Calculated properties

Cu adatom (single) on Cu(111), top layer Cu_3Pb in composition by r2SCAN+rVV10 (remark: the added element's arrangement is assumed) => nearest Cu neighbor distance at the minimum-energy binding site 2.37 Å, vertical distance above the outermost atom of the clean surface, at the minimum-energy site 0.79 Å, atoms-in-molecules (AIM) charge at the lowest-energy site -0.01 e, adatom local spin magnetic moment, magnitude, by Hirshfeld analysis at the energetically most favourable site 0.00 Bohr magnetons